DFT results

compound & symmetry & case & method & remark & result \\
\hline
gaseous HfF & - & name: hafnium monofluoride & ωB97M-V//ωB97X-D3(BJ) & not checked against measurements; includes a large, rough spin-orbit shift; more diffuse functions might bind the anion more; the ion is at best metastable & anion vertical detachment energy 0.04 eV \\
4H-SiC & - & silicon vacancy adjacent to phosphorus on the silicon site, 4H, charge state 0, S = 3/2, hexagonal and quasi-cubic Si sites, approximately Cs symmetry & DD-PBE0 on HSE06 geometries & such values missed their lab check; not corrected for spin contamination; values under 150 MHz may be the supercell's & zero-field splitting D (spin-spin part only) 476 MHz; size of the zero-field splitting E (spin-spin part only) 9 MHz \\
the reaction cod* → cyclo[CH2CH2CHCHCH2CHCHCH]* + H* on Si-terminated PtSi(011) (axes b < a < c) & - & cod: 1,5-cyclooctadiene & rev-vdW-DF2 & not checked against measurements; the surface itself rearranges & reaction energy (each species adsorbed separately) -0.43 eV \\
TiN & Fm-3m & boron diffusing interstitially, at the highest-energy saddle point for 3D diffusion, B coordinated by 2 N & r2SCAN & - & vibrational energy ħω of B in the fixed host (lower of two modes across the path) 102 meV; vibrational energy ħω of B in the fixed host (higher of two modes across the path) 152 meV \\
the reaction HCOO* → CO2* + H* on Rh(111) precovered with 11.9 F per nm² & - & 1.01 nm² cell & RPBE//rev-vdW-DF2 & the barrier may be too high, as the path starts above the reactants' lowest state; the saddle is mainly another motion than the bond's breaking; it binds differently on the clean surface & energy of the transition state less that on the clean surface, both relative to the gas 1.49 eV \\
clean molybdenum (110) surface & - & reaction MoO2Cl2 → MoO2Cl* + Cl* at a full inhibitor layer of C6H6 (bound by C6H6 → C6H5* + ½ H2; 2.6 per nm²), less one molecule per cell,, A = 1.54 nm², P = 10 Pa & transition-state theory on r2SCAN+rVV10 & not checked against measurements; with estimated vibrations & log10 of the forward rate per site in s⁻¹, ignoring the reverse reaction (400 °C) 4.2 \\
ZrO₂(-111) (monoclinic, clean surface) & - & surface Zr atom (bonded to 6 O and H, and to Si of the adsorbate; 1.3 Å below the adsorbate-free surface's top heavy atom) beside reacted Si2H6 (split into SiH3 (on O) and SiH3 (on Zr)), surface coverage 0.75 nm⁻² & HSE06 ΔSCF on r2SCAN+rVV10 geometries & its lab check passed, but had no case like this; other products may be lower; less sure, as electrons probably drifted into a level that the hole pulls down; less sure for a transition metal in a compound & core-level Zr 3d5/2 binding-energy shift (relative to the substrate's own line) -0.01 eV \\
TaN & Fm-3m & randomly located nitrogen vacancy defects (V_N), N-site fraction 12%, overall site fraction 5.8/100 & r2SCAN on PBEsol geometries & the perfect host distorts too & rough share of the projected density of states at the Fermi level (on Ta) 88 %; rough share of the projected density of states at the Fermi level (on N) 12 % \\
low-density amorphous structure of InGaZnO₄ at 4.75 grams per cubic centimetre & - & Zn atom (bonded to 4 O; 3.36 Å from the defect) at interstitial H (charge +1; as a hydroxyl; nearest metals In at 2.6 Å, In at 2.6 Å, Ga at 2.8 Å, Zn at 3.4 Å and In at 3.5 Å) & LAK on r2SCAN geometries & such values missed their lab check; a learned potential made the glass & quadrupole coupling C_Q of ⁶⁷Zn 11.0 MHz \\
amorphous Al2O3 with 7.2 OH per nm² & - & reaction O-H* + Ru(cymene)(chd) → O-Ru(cymene)(chd·H)* (Ru(cymene)(chd) = (1,3-cyclohexadiene)(p-cymene)ruthenium), 1.11 nm² cell, gas at 10 Pa & transition-state theory on HSE06-D3(BJ)//r2SCAN+rVV10 & r2SCAN+rVV10 missed its lab check on sticking probabilities; a lower path may exist; crowded by its periodic images; includes a surface proton's move; one patch of a glass that a learned potential made; the product can fall back, so it assumes a further step that takes 1 s; the saddle may be that of another motion; the slab has a lower form & log10 of the net rate per site in s⁻¹, ignoring competing reactions (150 °C) -12.4; log10 of the net rate per site in s⁻¹, ignoring competing reactions (250 °C) -12.2; log10 of the net rate per site in s⁻¹, ignoring competing reactions (350 °C) -12.8; log10 of the net rate per site in s⁻¹, ignoring competing reactions (450 °C) -13.3 \\
dissociative electron ionisation of an isolated AlH(CF₃) molecule giving neutral Al(CF₃), H⁺ and 2 outgoing electrons & - & - & PBE0-D3(BJ)//ωB97X-D3(BJ) & not checked against measurements & thermochemical threshold energy at 0 K 15.56 eV \\
CoSi & P2₁3 & self-supporting film (orientation (100), thickness 1.1 nm), thickness: 20 atomic layers, termination on both faces: Co/Si cut 0.87 Å above the next Co/Si layer, temperature: 300 K, current direction: less conductive in-plane <100> & RPBE on rescaled r2SCAN geometries & not checked against measurements; functionals differ widely on its moments & ballistic conductance per width 3.99 G₀/nm; ballistic conductance per cross-sectional area 0.278 ×10¹⁵ S/m²; ratio to the bulk's ballistic conductance per area 3.68; ratio to the bulk's conductivity (at the same constant relaxation time) 3.32; share of the ballistic conductance in the majority spin channel 62 % \\
gas-phase reaction ZnCl(NEt2) → ZnCl(NHEt) + C2H4 & - & - & PBE0-D3(BJ) & not checked against measurements & reaction enthalpy at 298 K 97.2 kJ/mol; reaction entropy at 298 K and 1 bar 173 J/(mol K) \\
amorphous SiO2 with 4.1 OH per nm² & - & MoO2Cl2 adsorbed on a full inhibitor layer of hexamethyldisilazane (bound by SiMe3(NHSiMe3) + H* → SiC3H9* + SiC3H11N; 2.8 per nm²), 1.45 nm² cell & HSE06-D3(BJ)//r2SCAN+rVV10 & not checked against measurements; one patch of a glass that a learned potential made; the slab has a lower form & molecular adsorption energy (negative if bound) -0.55 eV \\
organosilicate glass (SiCOH) with CH2 as a quarter of its bridges (modelled as Si32C16O48H32) & - & reaction Si-O + HCl → Si-Cl + H-O of one molecule with one Si-O bond, at one 1.63 Å bond picked for a low transition state, with the attacked Si bonded to 3 O and 1 C, and the leaving O to 2 Si at an angle of 130° to the bond, at the transition state & r2SCAN+rVV10 & the glass is a bond-switching model; the attacked bond doesn't fully break & Bader charge of the attacked Si 3.07 e; Bader charge of the leaving O -1.55 e; Bader charge of the molecule's Cl -0.72 e; Bader charge of the transferred H 0.65 e \\
breaking of the Si-N bond by OH⁻(aq) in SiN_x modeled as the cluster Si(NHSiH₃)(NH₂)₂-NHSiH₃ & - & 3 additional explicit H₂O, etchant at 1 mol L⁻¹, associative reaction path & ωB97M-V/SMD//B3LYP-D4 & this method missed its lab check & electronic energy of the product complex relative to the separated reactants -90.2 kJ/mol \\